crystal, symmetry, case, method, result
Ta6Nb5, C2/m, -, DFT-PBEsol, volume 17.6 Å³/atom
ordered KLiSe0.5Te0.5, "P4mm, #99", -, DFT-HSE06, unit cell dimension a 4.661 Å; cell length c 7.507 Å
Rb2ZrCl4Br2 (010) surface, "C2/m, #12", 10.9 Å slab, DFT-PBEsol, γ_surf 0.07 J m⁻²
ordered In0.8Al0.2P0.8Sb0.2, "I-4m2, #119", -, DFT-r2SCAN, calculated band gap E_g 0.77 eV